DFT results

We ran r2SCAN on substitutional Ga on the Si site at the Ti$_{3}$SiC$_{2}$(0001)/4H-SiC(0001) interface (0.76 x 10^14 cm^-2) (remark: an idealized interface; this method failed its lab check on Si and Ge) and found that its shift of the electron barrier (doped less clean) is 0.11 eV.
We ran HSE06 on Y_Ti substitutional defect at the interface between Ti$_{5}$Si$_{3}$(10$\bar{1}$1) and Si(001) (1.69 x 10^14 cm^-2) (remark: an idealized interface; the same calculation in r2SCAN failed its lab check) and found that its shift of the electron barrier (doped less clean) is -0.05 eV.
We ran r2SCAN on magnesium substituting for gallium at the Pt(110)/β-Ga$_{2}$O$_{3}$(100) interface (1.89 x 10^14 cm^-2) (remark: a lone dopant may differ; an idealized interface; this method failed its lab check on Si and Ge) and found that its shift of the electron barrier (doped less clean) is 0.58 eV.
When C49-TiSi$_{2}$(010) contact on Si$_{0.5}$Ge$_{0.5}$(001) with Ga at the Ge or Si site of the interface (0.81 x 10^14 cm^-2) is calculated with r2SCAN (remark: a nearly equal site gives another shift; the Fermi level reaches a band edge; an idealized interface; this method failed its lab check), the shift of the electron barrier (doped less clean) is 0.10 eV.